Relaxed structures from a DFT study of Co substituting for Al at the coincidence interface of RuAl(110) with N-terminated TiN(111)

They can include metastable forms and reference structures, such as a clean host or a free molecule. Learned potentials proposed many of the starting structures, and made any amorphous part.

A periodic cell (Al77CoN84Ru78Ti63, net moment 3.2 μB), relaxed in r2SCAN with the first 68 atoms held:
303
Lattice="-2.9827 8.4365 0 -17.8964 -4.2182 0 0.0428 -0.6317 20.9972" pbc="T T T"
Ti -6.276 -0.769 17.341
Ti -1.321 0.802 17.264
Ti -15.205 1.019 17.34
Ti -4.257 1.421 17.283
Ti -18.213 1.636 17.342
Ti -11.225 5.445 17.327
Ti -3.301 6.458 17.33
Ti -16.229 -4.036 17.393
Ti -11.24 -2.417 17.398
Ti -17.233 -1.185 17.447
Ti -9.238 -0.168 17.371
Ti -12.188 0.432 17.402
Ti -7.21 2.055 17.411
Ti -16.2 3.789 17.416
Ti -5.223 4.242 17.444
Ti -8.235 4.855 17.353
Ti -6.272 7.06 17.384
Ti -14.247 -1.791 17.511
Ti -10.185 2.658 17.452
Ti -13.209 3.204 17.458
Ti -2.273 3.633 17.485
N -17.883 -4.485 18.329
N -19.894 1.172 18.316
N -3.921 3.05 18.325
N -17.866 3.3 18.32
N -6.909 3.782 18.322
N -18.877 -1.853 18.401
N -2.942 0.342 18.428
N -14.887 2.618 18.404
N -9.933 4.431 18.433
N -4.916 5.973 18.383
N -15.898 -2.361 18.492
N -10.828 -0.698 18.526
N -16.986 0.495 18.493
N -5.899 0.877 18.505
N -8.864 1.602 18.53
N -11.845 2.06 18.506
N -12.892 4.904 18.521
N -12.853 -2.908 18.565
N -7.933 -1.406 18.616
N -13.88 -0.031 18.613
N -7.905 6.545 18.618
Ru -12.301 -0.96 19.931
Ru -15.267 -0.964 19.99
Ru -9.402 -0.799 20.03
Ru -6.415 -0.804 19.986
Al -1.974 1.276 20.005
Ru -18.279 -0.886 20.083
Ru -3.489 -0.833 20.1
Al -13.861 1.266 20.127
Ru -9.4 3.31 20.069
Ru -12.399 3.364 20.076
Al -10.833 5.459 20.068
Al -16.813 -3.007 20.161
Al -10.811 -3.02 20.215
Al -19.839 1.221 20.199
Al -16.813 1.253 20.227
Al -10.934 1.277 20.153
Al -7.927 1.266 20.227
Al -4.974 1.277 20.187
Ru -18.278 3.332 20.22
Ru -3.528 3.348 20.229
Ru -15.349 3.351 20.187
Ru -6.46 3.392 20.171
Al -7.901 5.463 20.235
Al -4.966 5.511 20.235
Ru -3.383 7.598 20.181
Al -13.825 -3.034 20.267
Ru -18.414 -2.357 1.166
Ru -15.413 -2.359 1.217
Ru -12.383 -2.335 1.228
Al -16.877 -0.253 1.243
Al -13.91 -0.259 1.243
Ru -15.366 1.835 1.18
Ru -12.414 1.835 1.157
Ru -9.448 1.835 1.208
Ru -18.373 1.866 1.206
Ru -6.46 1.865 1.22
Ru -3.458 1.894 1.182
Al -13.866 3.972 1.247
Al -10.921 3.966 1.207
Ru -12.385 6.113 1.184
Ru -9.462 6.096 1.155
Ru -6.48 6.094 1.247
Ru -3.48 6.083 1.212
Al -10.931 -0.244 1.262
Al -7.912 -0.239 1.276
Al -4.968 -0.23 1.273
Al -2.029 -0.239 1.26
Al -19.902 3.971 1.308
Al -16.864 3.973 1.319
Al -7.979 3.973 1.276
Al -4.99 3.987 1.347
Al -1.937 3.985 1.266
Al -16.921 -2.354 3.323
Al -13.901 -2.357 3.341
Al -10.898 -2.359 3.335
Ru -18.383 -0.242 3.349
Ru -15.407 -0.247 3.333
Ru -12.415 -0.249 3.338
Al -19.874 1.874 3.342
Al -16.886 1.87 3.329
Al -13.904 1.858 3.32
Al -10.935 1.857 3.327
Al -7.939 1.864 3.344
Al -4.949 1.873 3.34
Al -1.992 1.87 3.33
Ru -12.405 3.963 3.321
Ru -9.451 3.97 3.333
Al -10.92 6.08 3.328
Al -7.972 6.082 3.333
Al -4.965 6.083 3.346
Ru -9.425 -0.248 3.354
Ru -6.449 -0.241 3.354
Ru -3.48 -0.237 3.359
Ru -18.384 3.982 3.371
Ru -15.378 3.971 3.354
Ru -6.47 3.972 3.378
Ru -3.46 3.975 3.371
Ru -3.493 8.199 3.358
Ru -15.409 -2.354 5.428
Ru -12.393 -2.359 5.444
Ru -9.428 -2.362 5.449
Ru -18.408 -2.349 5.448
Al -13.916 -0.252 5.439
Al -10.917 -0.243 5.441
Ru -12.431 1.861 5.432
Ru -9.424 1.87 5.429
Ru -6.463 6.088 5.444
Al -16.904 -0.243 5.465
Al -7.923 -0.241 5.471
Al -4.972 -0.242 5.476
Al -2.005 -0.239 5.468
Ru -18.382 1.873 5.465
Ru -15.405 1.863 5.452
Ru -6.44 1.87 5.47
Ru -3.485 1.875 5.481
Al -19.885 3.979 5.462
Al -16.868 3.976 5.474
Al -13.898 3.968 5.473
Al -10.943 3.966 5.464
Al -7.954 3.977 5.463
Al -4.954 3.982 5.475
Al -1.987 3.982 5.479
Ru -9.444 6.081 5.45
Ru -3.473 6.088 5.459
Al -13.889 -2.361 7.467
Al -10.887 -2.358 7.546
Al -16.918 -2.347 7.481
Al -13.952 1.864 7.532
Al -10.912 1.853 7.46
Al -7.911 1.866 7.524
Al -10.927 6.07 7.535
Al -7.978 6.078 7.524
Al -4.956 6.087 7.538
Ru -9.424 -0.254 7.555
Ru -6.433 -0.258 7.646
Ru -3.505 -0.273 7.617
Ru -0.518 -0.258 7.578
Ru -18.414 -0.212 7.611
Ru -15.386 -0.245 7.604
Ru -12.437 -0.245 7.575
Al -19.874 1.883 7.559
Al -16.906 1.876 7.553
Al -4.969 1.874 7.595
Al -2.024 1.868 7.553
Ru -12.434 3.949 7.626
Ru -18.372 3.985 7.59
Ru -9.434 3.973 7.587
Ru -6.441 4.006 7.595
Ru -3.473 4.008 7.644
Ru -15.374 3.976 7.655
Al -19.898 4.044 9.541
Ru -18.391 -2.357 9.605
Ru -12.494 -2.352 9.595
Ru -15.441 -2.29 9.556
Al -16.941 -0.268 9.571
Al -10.9 -0.305 9.568
Al -7.95 -0.257 9.562
Co -13.877 -0.22 9.62
Al -2.053 -0.207 9.58
Ru -12.337 1.822 9.563
Ru -9.388 1.813 9.621
Al -10.89 3.917 9.62
Al -7.921 3.939 9.574
Al -4.909 3.934 9.646
Ru -9.388 -2.393 9.703
Al -5.018 -0.254 9.727
Ru -15.469 1.828 9.708
Ru -3.444 1.844 9.722
Ru -6.447 1.897 9.726
Al -1.982 3.945 9.666
Al -16.928 4.006 9.653
Ru -18.462 1.953 9.802
Al -13.877 3.926 9.804
Ru -9.437 6.006 9.81
Ru -6.441 6.007 9.766
Ru -3.538 6.178 9.868
N -7.936 -1.338 11.18
N 0.001 -0.322 11.234
N -1.959 5.24 11.18
N -7.913 6.613 11.18
N -2.947 0.303 11.275
N -16.766 0.498 11.307
N -3.997 3.148 11.29
N -17.837 3.348 11.307
N -6.98 3.604 11.268
N -9.947 4.327 11.289
N -5.014 5.903 11.269
N -18.851 -1.631 11.396
N -10.907 -0.762 11.424
N -5.91 0.776 11.361
N -14.851 2.832 11.38
N -12.899 4.861 11.369
N -12.866 -2.974 11.456
N -15.868 -2.324 11.472
N -13.838 -0.164 11.486
N -8.932 1.427 11.474
N -11.92 2.157 11.475
Ti -13.561 1.566 12.332
Ti -2.631 2.003 12.338
Ti -5.656 2.549 12.345
Ti -19.487 2.778 12.289
Ti -14.521 -3.415 12.408
Ti -17.533 -2.798 12.376
Ti -9.571 -1.854 12.421
Ti -12.534 -1.259 12.448
Ti -15.516 -0.648 12.422
Ti -7.606 0.351 12.44
Ti -10.614 0.969 12.355
Ti -16.498 2.171 12.356
Ti -8.633 3.152 12.386
Ti -3.653 4.776 12.393
Ti -6.602 5.375 12.425
Ti -4.601 7.624 12.398
Ti -4.616 -0.238 12.466
Ti -18.533 -0.031 12.459
Ti -11.585 3.782 12.516
Ti -14.518 4.396 12.53
Ti -9.567 5.977 12.455
N -1.311 0.845 13.639
N -18.19 1.664 13.631
N -2.294 3.66 13.647
N -5.278 4.231 13.637
N -3.286 6.456 13.606
N -6.275 7.037 13.64
N -16.221 -4.014 13.67
N -11.217 -2.38 13.746
N -14.207 -1.802 13.738
N -17.194 -1.176 13.687
N -6.277 -0.794 13.684
N -9.245 -0.189 13.719
N -12.219 0.425 13.74
N -15.201 1.044 13.696
N -4.285 1.443 13.655
N -7.26 2.022 13.68
N -10.236 2.627 13.717
N -13.209 3.228 13.748
N -16.2 3.838 13.731
N -8.251 4.836 13.65
N -11.224 5.464 13.695
Ti -17.863 -4.542 14.818
Ti -2.969 0.263 14.841
Ti -15.879 -2.304 14.928
Ti -18.881 -1.712 14.87
Ti -7.903 -1.324 14.91
Ti -10.863 -0.721 14.928
Ti -13.876 -0.133 14.938
Ti -16.866 0.494 14.894
Ti -5.946 0.878 14.887
Ti -19.864 1.118 14.86
Ti -8.912 1.497 14.929
Ti -11.901 2.096 14.941
Ti -14.86 2.703 14.93
Ti -3.94 3.112 14.856
Ti -17.855 3.292 14.866
Ti -6.928 3.71 14.869
Ti -9.894 4.329 14.909
Ti -4.98 5.93 14.866
Ti -7.936 6.531 14.887
Ti -12.888 -2.904 14.976
Ti -12.872 4.944 14.957
N -1.642 -0.852 16.046
N -14.532 -3.433 16.126
N -17.535 -2.849 16.06
N -4.616 -0.258 16.104
N -18.536 -0.059 16.099
N -7.59 0.372 16.146
N -13.547 1.546 16.149
N -2.631 1.979 16.053
N -16.54 2.163 16.105
N -5.605 2.58 16.08
N -19.528 2.794 16.052
N -8.58 3.185 16.116
N -11.557 3.764 16.141
N -3.62 4.778 16.057
N -6.593 5.396 16.08
N -9.564 6.001 16.112
N -9.567 -1.829 16.155
N -12.555 -1.249 16.189
N -15.545 -0.676 16.166
N -10.564 0.976 16.16
N -14.528 4.362 16.158

A periodic cell (Al77CoN84Ru78Ti63, net moment 4 μB), relaxed in r2SCAN with the first 68 atoms held:
303
Lattice="-2.9827 8.4365 0 -17.8964 -4.2182 0 0.0428 -0.6317 20.9972" pbc="T T T"
Ti -6.276 -0.769 17.341
Ti -1.321 0.802 17.264
Ti -15.205 1.019 17.34
Ti -4.257 1.421 17.283
Ti -18.213 1.636 17.342
Ti -11.225 5.445 17.327
Ti -3.301 6.458 17.33
Ti -16.229 -4.036 17.393
Ti -11.24 -2.417 17.398
Ti -17.233 -1.185 17.447
Ti -9.238 -0.168 17.371
Ti -12.188 0.432 17.402
Ti -7.21 2.055 17.411
Ti -16.2 3.789 17.416
Ti -5.223 4.242 17.444
Ti -8.235 4.855 17.353
Ti -6.272 7.06 17.384
Ti -14.247 -1.791 17.511
Ti -10.185 2.658 17.452
Ti -13.209 3.204 17.458
Ti -2.273 3.633 17.485
N -17.883 -4.485 18.329
N -19.894 1.172 18.316
N -3.921 3.05 18.325
N -17.866 3.3 18.32
N -6.909 3.782 18.322
N -18.877 -1.853 18.401
N -2.942 0.342 18.428
N -14.887 2.618 18.404
N -9.933 4.431 18.433
N -4.916 5.973 18.383
N -15.898 -2.361 18.492
N -10.828 -0.698 18.526
N -16.986 0.495 18.493
N -5.899 0.877 18.505
N -8.864 1.602 18.53
N -11.845 2.06 18.506
N -12.892 4.904 18.521
N -12.853 -2.908 18.565
N -7.933 -1.406 18.616
N -13.88 -0.031 18.613
N -7.905 6.545 18.618
Ru -12.301 -0.96 19.931
Ru -15.267 -0.964 19.99
Ru -9.402 -0.799 20.03
Ru -6.415 -0.804 19.986
Al -1.974 1.276 20.005
Ru -18.279 -0.886 20.083
Ru -3.489 -0.833 20.1
Al -13.861 1.266 20.127
Ru -9.4 3.31 20.069
Ru -12.399 3.364 20.076
Al -10.833 5.459 20.068
Al -16.813 -3.007 20.161
Al -10.811 -3.02 20.215
Al -19.839 1.221 20.199
Al -16.813 1.253 20.227
Al -10.934 1.277 20.153
Al -7.927 1.266 20.227
Al -4.974 1.277 20.187
Ru -18.278 3.332 20.22
Ru -3.528 3.348 20.229
Ru -15.349 3.351 20.187
Ru -6.46 3.392 20.171
Al -7.901 5.463 20.235
Al -4.966 5.511 20.235
Ru -3.383 7.598 20.181
Al -13.825 -3.034 20.267
Ru -18.411 -2.356 1.167
Ru -15.41 -2.358 1.219
Ru -12.382 -2.331 1.229
Al -16.874 -0.253 1.246
Al -13.909 -0.257 1.246
Ru -15.365 1.836 1.179
Ru -12.413 1.835 1.158
Ru -9.446 1.835 1.208
Ru -18.371 1.866 1.207
Ru -6.457 1.865 1.217
Ru -3.455 1.895 1.181
Al -13.864 3.975 1.248
Al -10.919 3.967 1.209
Ru -12.383 6.113 1.188
Ru -9.46 6.095 1.156
Ru -6.477 6.095 1.247
Ru -3.477 6.083 1.212
Al -10.929 -0.243 1.268
Al -7.911 -0.24 1.278
Al -4.965 -0.23 1.271
Al -2.026 -0.239 1.259
Al -19.899 3.971 1.307
Al -16.863 3.974 1.32
Al -7.976 3.972 1.275
Al -4.987 3.987 1.346
Al -1.932 3.985 1.267
Al -16.914 -2.355 3.328
Al -13.895 -2.354 3.341
Al -10.896 -2.356 3.336
Ru -15.402 -0.248 3.339
Ru -12.415 -0.239 3.347
Al -19.868 1.873 3.342
Al -16.879 1.869 3.328
Al -13.904 1.86 3.315
Al -10.932 1.858 3.326
Al -7.928 1.863 3.335
Al -4.943 1.873 3.338
Al -1.987 1.87 3.33
Ru -12.404 3.962 3.327
Ru -9.445 3.962 3.334
Al -10.916 6.081 3.328
Al -7.968 6.079 3.331
Al -4.959 6.083 3.345
Ru -18.377 -0.243 3.354
Ru -9.419 -0.242 3.362
Ru -6.442 -0.244 3.353
Ru -3.474 -0.237 3.356
Ru -18.379 3.981 3.371
Ru -15.374 3.974 3.355
Ru -6.463 3.972 3.375
Ru -3.453 3.975 3.37
Ru -3.487 8.199 3.357
Ru -15.396 -2.358 5.433
Ru -12.394 -2.357 5.448
Ru -18.4 -2.348 5.449
Al -10.916 -0.253 5.445
Ru -15.389 1.867 5.447
Ru -9.428 1.869 5.443
Ru -6.455 6.088 5.441
Ru -9.421 -2.359 5.451
Al -13.909 -0.251 5.456
Al -16.892 -0.243 5.476
Al -7.911 -0.245 5.465
Al -4.964 -0.239 5.474
Al -1.999 -0.238 5.465
Ru -18.372 1.87 5.461
Ru -12.407 1.861 5.452
Ru -6.44 1.87 5.464
Ru -3.479 1.875 5.479
Al -19.878 3.979 5.461
Al -16.86 3.976 5.477
Al -13.89 3.971 5.471
Al -10.934 3.978 5.454
Al -7.943 3.979 5.455
Al -4.948 3.981 5.473
Al -1.98 3.982 5.483
Ru -9.431 6.081 5.451
Ru -3.466 6.088 5.457
Al -16.911 -2.352 7.484
Al -13.874 -2.35 7.498
Al -10.875 -2.355 7.541
Ru -9.411 -0.24 7.548
Al -13.949 1.858 7.54
Co -10.888 1.853 7.467
Al -7.893 1.868 7.523
Al -10.909 6.067 7.526
Al -7.967 6.081 7.523
Al -4.951 6.086 7.536
Ru -6.425 -0.259 7.643
Ru -3.499 -0.272 7.614
Ru -0.514 -0.262 7.573
Ru -18.409 -0.214 7.62
Ru -15.396 -0.246 7.597
Ru -12.388 -0.224 7.575
Al -19.865 1.88 7.555
Al -16.898 1.875 7.553
Al -4.962 1.876 7.589
Al -2.017 1.868 7.554
Ru -12.408 3.932 7.616
Ru -18.361 3.981 7.585
Ru -15.357 3.982 7.635
Ru -9.428 3.961 7.575
Ru -6.438 4.01 7.589
Ru -3.47 4.008 7.643
Ru -12.29 1.868 9.55
Al -19.906 4.024 9.532
Ru -18.385 -2.364 9.608
Ru -12.453 -2.376 9.62
Ru -15.455 -2.34 9.582
Al -16.919 -0.263 9.569
Al -10.875 -0.305 9.567
Al -7.938 -0.256 9.562
Al -13.883 -0.223 9.599
Al -2.046 -0.207 9.581
Ru -9.385 1.813 9.597
Al -10.857 3.932 9.615
Al -7.911 3.941 9.567
Al -4.906 3.932 9.643
Al -16.916 4.002 9.639
Ru -9.368 -2.399 9.676
Al -5.008 -0.25 9.725
Ru -3.442 1.844 9.721
Ru -15.453 1.877 9.714
Ru -6.437 1.898 9.722
Al -1.976 3.941 9.67
Ru -18.463 1.953 9.806
Al -13.862 3.934 9.79
Ru -9.425 6.011 9.805
Ru -6.438 6.009 9.765
Ru -3.54 6.168 9.864
N -7.942 -1.341 11.172
N -0.007 -0.32 11.23
N -1.962 5.24 11.182
N -7.911 6.614 11.182
N -2.951 0.303 11.274
N -16.757 0.492 11.305
N -3.999 3.146 11.29
N -17.84 3.35 11.305
N -6.982 3.603 11.265
N -9.947 4.334 11.295
N -5.014 5.902 11.268
N -18.854 -1.628 11.39
N -10.936 -0.762 11.417
N -5.915 0.775 11.361
N -14.865 2.843 11.397
N -12.898 4.865 11.361
N -12.875 -2.967 11.467
N -15.876 -2.315 11.478
N -13.851 -0.188 11.484
N -8.942 1.418 11.457
N -11.936 2.149 11.468
Ti -13.575 1.571 12.31
Ti -2.634 2.003 12.338
Ti -5.659 2.547 12.345
Ti -19.492 2.778 12.288
Ti -14.528 -3.414 12.404
Ti -17.541 -2.801 12.383
Ti -9.573 -1.852 12.406
Ti -7.613 0.354 12.441
Ti -10.625 0.965 12.359
Ti -16.508 2.172 12.351
Ti -8.638 3.148 12.369
Ti -3.655 4.773 12.394
Ti -6.605 5.374 12.425
Ti -4.604 7.624 12.396
Ti -12.544 -1.252 12.469
Ti -15.528 -0.649 12.454
Ti -4.621 -0.238 12.466
Ti -18.536 -0.032 12.457
Ti -11.589 3.785 12.514
Ti -14.523 4.403 12.531
Ti -9.568 5.975 12.456
N -1.316 0.844 13.639
N -18.194 1.663 13.63
N -2.297 3.66 13.647
N -5.28 4.23 13.636
N -8.254 4.833 13.648
N -3.289 6.455 13.606
N -6.278 7.036 13.64
N -16.224 -4.015 13.67
N -11.218 -2.378 13.749
N -14.212 -1.807 13.746
N -17.2 -1.177 13.692
N -6.279 -0.793 13.683
N -9.252 -0.188 13.712
N -12.224 0.427 13.741
N -15.205 1.046 13.698
N -4.288 1.443 13.655
N -7.264 2.022 13.677
N -10.239 2.625 13.712
N -13.213 3.227 13.743
N -16.203 3.838 13.736
N -11.23 5.465 13.69
Ti -17.867 -4.544 14.817
Ti -2.971 0.263 14.841
Ti -15.884 -2.305 14.934
Ti -18.881 -1.711 14.868
Ti -7.907 -1.324 14.906
Ti -10.862 -0.723 14.929
Ti -13.874 -0.131 14.938
Ti -16.872 0.495 14.898
Ti -5.949 0.878 14.888
Ti -19.866 1.12 14.858
Ti -8.916 1.498 14.924
Ti -11.904 2.096 14.94
Ti -14.862 2.7 14.929
Ti -3.943 3.111 14.857
Ti -17.859 3.293 14.864
Ti -6.932 3.708 14.866
Ti -9.897 4.326 14.906
Ti -4.983 5.929 14.866
Ti -7.94 6.531 14.888
Ti -12.892 -2.905 14.98
Ti -12.875 4.944 14.953
N -1.644 -0.852 16.046
N -14.534 -3.433 16.128
N -17.538 -2.85 16.061
N -4.617 -0.258 16.103
N -18.539 -0.059 16.099
N -7.592 0.371 16.144
N -13.548 1.547 16.149
N -2.633 1.979 16.053
N -16.542 2.165 16.106
N -5.607 2.58 16.08
N -19.531 2.794 16.052
N -8.583 3.185 16.115
N -11.558 3.764 16.139
N -3.622 4.778 16.057
N -6.595 5.396 16.078
N -9.567 6.001 16.11
N -9.567 -1.829 16.155
N -12.555 -1.249 16.19
N -15.548 -0.675 16.166
N -10.564 0.977 16.159
N -14.529 4.362 16.157

A periodic cell (Al77CoN84Ru78Ti63, net moment 4.2 μB), relaxed in r2SCAN with the first 68 atoms held:
303
Lattice="-2.9827 8.4365 0 -17.8964 -4.2182 0 0.0428 -0.6317 20.9972" pbc="T T T"
Ti -6.276 -0.769 17.341
Ti -1.321 0.802 17.264
Ti -15.205 1.019 17.34
Ti -4.257 1.421 17.283
Ti -18.213 1.636 17.342
Ti -11.225 5.445 17.327
Ti -3.301 6.458 17.33
Ti -16.229 -4.036 17.393
Ti -11.24 -2.417 17.398
Ti -17.233 -1.185 17.447
Ti -9.238 -0.168 17.371
Ti -12.188 0.432 17.402
Ti -7.21 2.055 17.411
Ti -16.2 3.789 17.416
Ti -5.223 4.242 17.444
Ti -8.235 4.855 17.353
Ti -6.272 7.06 17.384
Ti -14.247 -1.791 17.511
Ti -10.185 2.658 17.452
Ti -13.209 3.204 17.458
Ti -2.273 3.633 17.485
N -17.883 -4.485 18.329
N -19.894 1.172 18.316
N -3.921 3.05 18.325
N -17.866 3.3 18.32
N -6.909 3.782 18.322
N -18.877 -1.853 18.401
N -2.942 0.342 18.428
N -14.887 2.618 18.404
N -9.933 4.431 18.433
N -4.916 5.973 18.383
N -15.898 -2.361 18.492
N -10.828 -0.698 18.526
N -16.986 0.495 18.493
N -5.899 0.877 18.505
N -8.864 1.602 18.53
N -11.845 2.06 18.506
N -12.892 4.904 18.521
N -12.853 -2.908 18.565
N -7.933 -1.406 18.616
N -13.88 -0.031 18.613
N -7.905 6.545 18.618
Ru -12.301 -0.96 19.931
Ru -15.267 -0.964 19.99
Ru -9.402 -0.799 20.03
Ru -6.415 -0.804 19.986
Al -1.974 1.276 20.005
Ru -18.279 -0.886 20.083
Ru -3.489 -0.833 20.1
Al -13.861 1.266 20.127
Ru -9.4 3.31 20.069
Ru -12.399 3.364 20.076
Al -10.833 5.459 20.068
Al -16.813 -3.007 20.161
Al -10.811 -3.02 20.215
Al -19.839 1.221 20.199
Al -16.813 1.253 20.227
Al -10.934 1.277 20.153
Al -7.927 1.266 20.227
Al -4.974 1.277 20.187
Ru -18.278 3.332 20.22
Ru -3.528 3.348 20.229
Ru -15.349 3.351 20.187
Ru -6.46 3.392 20.171
Al -7.901 5.463 20.235
Al -4.966 5.511 20.235
Ru -3.383 7.598 20.181
Al -13.825 -3.034 20.267
Ru -18.414 -2.353 1.166
Ru -15.413 -2.356 1.217
Ru -12.382 -2.332 1.226
Al -16.878 -0.251 1.25
Al -13.911 -0.257 1.244
Ru -15.366 1.834 1.183
Ru -12.414 1.837 1.158
Ru -9.449 1.838 1.208
Ru -18.374 1.868 1.21
Ru -6.461 1.868 1.218
Ru -3.46 1.897 1.177
Al -13.867 3.974 1.246
Al -10.921 3.969 1.206
Ru -12.387 6.115 1.185
Ru -9.463 6.1 1.154
Ru -6.481 6.098 1.247
Ru -3.481 6.089 1.213
Al -10.931 -0.241 1.263
Al -7.916 -0.236 1.278
Al -4.969 -0.227 1.27
Al -2.029 -0.235 1.259
Al -19.903 3.974 1.31
Al -16.864 3.974 1.32
Al -7.98 3.976 1.275
Al -4.991 3.991 1.347
Al -1.937 3.989 1.268
Al -13.895 -2.351 3.332
Al -10.903 -2.352 3.337
Al -16.919 -2.348 3.323
Ru -15.403 -0.249 3.342
Ru -12.416 -0.241 3.342
Al -19.875 1.88 3.343
Al -16.888 1.873 3.328
Al -13.907 1.863 3.32
Al -10.936 1.864 3.328
Al -7.939 1.87 3.342
Al -4.951 1.88 3.337
Al -2 1.877 3.319
Ru -12.408 3.972 3.32
Ru -9.453 3.975 3.331
Al -10.922 6.087 3.327
Al -7.974 6.087 3.331
Al -4.965 6.093 3.344
Ru -18.387 -0.242 3.358
Ru -9.429 -0.242 3.36
Ru -6.451 -0.235 3.352
Ru -3.484 -0.23 3.355
Ru -0.512 -0.222 3.36
Ru -18.383 3.993 3.375
Ru -15.379 3.975 3.354
Ru -6.471 3.979 3.375
Ru -3.462 3.986 3.372
Ru -9.433 -2.351 5.445
Ru -15.415 -2.343 5.442
Ru -12.409 -2.35 5.443
Ru -12.432 1.876 5.43
Ru -9.423 1.876 5.426
Ru -9.444 6.089 5.449
Ru -6.466 6.095 5.441
Ru -18.398 -2.341 5.462
Al -16.907 -0.224 5.464
Al -13.911 -0.237 5.455
Al -10.929 -0.236 5.457
Al -7.921 -0.234 5.47
Al -4.973 -0.232 5.474
Al -2.014 -0.231 5.46
Ru -18.385 1.884 5.467
Ru -15.406 1.875 5.451
Ru -6.438 1.878 5.468
Ru -3.48 1.885 5.472
Al -19.888 3.981 5.454
Al -16.872 3.986 5.473
Al -13.902 3.981 5.473
Al -10.943 3.976 5.461
Al -7.954 3.983 5.46
Al -4.957 3.991 5.473
Al -1.991 3.996 5.479
Ru -3.482 6.102 5.462
Co -16.922 -2.328 7.472
Al -13.886 -2.334 7.501
Al -10.887 -2.347 7.544
Al -13.955 1.871 7.531
Al -10.902 1.865 7.456
Al -7.91 1.877 7.525
Al -2.043 1.885 7.544
Al -10.928 6.079 7.53
Al -7.976 6.087 7.523
Al -4.961 6.098 7.537
Ru -3.503 -0.266 7.613
Ru -18.416 -0.208 7.615
Ru -15.429 -0.245 7.582
Ru -12.421 -0.227 7.588
Ru -9.415 -0.244 7.554
Ru -6.428 -0.249 7.646
Ru -0.524 -0.224 7.568
Al -19.887 1.904 7.552
Al -16.916 1.894 7.555
Al -4.97 1.884 7.591
Ru -18.392 4.019 7.578
Ru -15.387 3.989 7.631
Ru -12.438 3.957 7.62
Ru -9.431 3.985 7.583
Ru -6.44 4.015 7.592
Ru -3.476 4.024 7.641
Al -19.936 4.046 9.538
Ru -12.47 -2.372 9.622
Ru -18.387 -2.306 9.564
Ru -15.503 -2.321 9.558
Al -10.885 -0.288 9.557
Al -16.926 -0.212 9.574
Al -13.917 -0.222 9.597
Al -7.947 -0.246 9.563
Al -2.05 -0.186 9.577
Ru -9.384 1.827 9.627
Ru -12.323 1.869 9.57
Al -10.877 3.94 9.609
Al -4.916 3.943 9.646
Al -16.939 4.017 9.642
Al -7.916 3.951 9.573
Ru -9.379 -2.383 9.703
Al -5.014 -0.241 9.725
Ru -15.449 1.892 9.703
Ru -6.441 1.908 9.727
Ru -3.443 1.857 9.717
Al -2.001 3.973 9.665
Ru -18.49 1.979 9.773
Al -13.877 3.951 9.787
Ru -9.431 6.019 9.809
Ru -6.446 6.022 9.765
Ru -3.554 6.193 9.866
N -7.936 -1.335 11.178
N -1.953 5.238 11.182
N -7.914 6.61 11.184
N -2.946 0.303 11.273
N -16.75 0.48 11.329
N -3.993 3.15 11.289
N -17.833 3.337 11.304
N -6.978 3.602 11.268
N -9.943 4.329 11.287
N -5.018 5.895 11.271
N -2.976 8.084 11.251
N -18.844 -1.645 11.374
N -10.925 -0.772 11.405
N -5.907 0.775 11.359
N -14.862 2.836 11.398
N -12.901 4.863 11.368
N -12.866 -2.973 11.47
N -15.854 -2.325 11.473
N -13.842 -0.186 11.48
N -8.93 1.42 11.472
N -11.919 2.153 11.473
Ti -10.616 0.961 12.349
Ti -13.566 1.571 12.312
Ti -2.626 1.999 12.338
Ti -5.653 2.546 12.343
Ti -19.475 2.765 12.292
Ti -14.517 -3.421 12.408
Ti -17.529 -2.814 12.362
Ti -9.569 -1.855 12.416
Ti -7.605 0.349 12.443
Ti -16.499 2.165 12.363
Ti -8.631 3.15 12.383
Ti -3.648 4.771 12.392
Ti -6.601 5.371 12.426
Ti -4.596 7.618 12.393
Ti -12.537 -1.256 12.465
Ti -15.517 -0.653 12.456
Ti -4.614 -0.24 12.466
Ti -18.517 -0.044 12.454
Ti -11.584 3.784 12.511
Ti -14.517 4.398 12.537
Ti -9.563 5.975 12.455
N -1.308 0.84 13.635
N -18.189 1.654 13.633
N -2.29 3.654 13.645
N -5.276 4.228 13.637
N -3.285 6.449 13.609
N -6.274 7.034 13.641
N -16.218 -4.02 13.67
N -14.204 -1.811 13.747
N -17.195 -1.188 13.688
N -6.275 -0.795 13.684
N -9.247 -0.19 13.715
N -12.219 0.425 13.739
N -15.196 1.04 13.701
N -4.282 1.442 13.653
N -7.259 2.021 13.679
N -10.235 2.624 13.714
N -13.208 3.224 13.744
N -16.2 3.834 13.738
N -8.25 4.833 13.651
N -11.225 5.463 13.693
N -11.215 -2.38 13.75
Ti -17.863 -4.547 14.816
Ti -2.968 0.261 14.84
Ti -15.881 -2.31 14.931
Ti -18.875 -1.717 14.865
Ti -7.903 -1.325 14.908
Ti -10.858 -0.724 14.929
Ti -13.872 -0.134 14.936
Ti -16.869 0.489 14.899
Ti -5.945 0.877 14.886
Ti -19.862 1.111 14.859
Ti -8.912 1.496 14.927
Ti -11.899 2.094 14.937
Ti -14.859 2.696 14.931
Ti -3.939 3.108 14.857
Ti -17.854 3.287 14.867
Ti -6.928 3.707 14.869
Ti -9.894 4.327 14.908
Ti -4.98 5.926 14.868
Ti -7.939 6.529 14.889
Ti -12.889 -2.908 14.98
Ti -12.872 4.942 14.955
N -1.641 -0.853 16.046
N -14.532 -3.437 16.127
N -17.534 -2.853 16.061
N -4.614 -0.259 16.103
N -18.536 -0.063 16.099
N -7.589 0.371 16.145
N -13.545 1.544 16.149
N -2.629 1.977 16.051
N -16.539 2.161 16.106
N -5.604 2.579 16.08
N -19.528 2.791 16.052
N -8.581 3.183 16.116
N -11.556 3.762 16.14
N -3.619 4.776 16.056
N -6.593 5.395 16.08
N -9.565 6 16.111
N -9.565 -1.83 16.155
N -12.553 -1.25 16.19
N -15.544 -0.678 16.167
N -10.563 0.975 16.159
N -14.526 4.36 16.158
